Simulation summary

- Zr2CN (No. 123), (110) slab, 9.2 Å thick film: r2SCAN+SOC (remark: doubtful: it includes the strain energy of another functional's geometry) surface energy 1.53 J/m²